Simulation summary

r2SCAN+rVV10 run on tetragonal Bi2 Mg1 Sr1 [#129] finished: ε2^inter(0.5 eV) = 0.91, ε2^inter(0.75 eV) = 0.89, ε2^inter(1 eV) = 1.1, ε2^inter(1.25 eV) = 1.1, ε2^inter(1.5 eV) = 1.2, ε2^inter(2 eV) = 4.1